First-principles data

compound, space group, case, method, remark, result
SnPtSe4, C2/c, "sheet, 1 layer", PBE, -, electron affinity 4.5 eV
CoRuSi2Sb2, #160, -, SevenNet-l3i5 (machine-learned potential), -, modulus of rigidity (Hill average) 32.16 GPa; Young's modulus (Voigt–Reuss–Hill average) 89.30 GPa; elastic stiffness c11 173.9 GPa; elastic stiffness c12 117.6 GPa; elastic stiffness c13 108.6 GPa; elastic stiffness c33 183.9 GPa
ordered Zr0.5Ti0.5O2, #7, "(010) surface, 5.0 Å thick", PBEsol, -, surface energy per unit area 0.8 J m-2
GaAlO3, #161, "(11-20) surface, 9.7 Å thick", PBE, doubtful: it includes the strain energy of another functional's geometry, surface energy per unit area 1.8 J m-2
HfZrO4, Pc, "(010) surface, 5.0 Å film", HSE06@PBE, -, ionization potential (IP) 8.4 eV
ScInGa2O6, R3, -, PBE0, -, calculated bandgap 5.2 eV
Cu2Ni, -, "slab cut parallel to the (010) plane, around 11 angstroms thick, outermost copper swapped out for iron", WC, doubtful, maximum local spin moment 2.965 μ_B
rock-salt InN, Fm-3m, "(110) surface, 11.5 Å film", revPBE, doubtful: it includes the strain energy of another functional's geometry, surface energy per unit area 1.3 J m-2
BaSi2 (barium disilicide), #191, "(11-20) surface, 8.2 Å thick", PBEsol, -, mean NN distance 2.719 Å; z_max − z_min of the slab's atomic positions 6.694 Å; smallest interatomic separation 2.362 Å
rock-salt scandium phosphide, -, "(001) surface, 13.3 Å thick", BLYP, doubtful: it includes the strain energy of another functional's geometry, surface energy per unit area 0.5 J m-2
Zr4PbSnBa2O12, #38, -, SCAN, doubtful: it includes the strain energy of another functional's geometry, formation energy referenced to the Pmm2 phases of BaPbZr2O6 and BaSnZr2O6 -2.972 meV/atom
MoTaS3Se, #156, -, LDA, -, mean density of states in a window of roughly ±0.4 eV centred on EF 0.344 states/eV per atom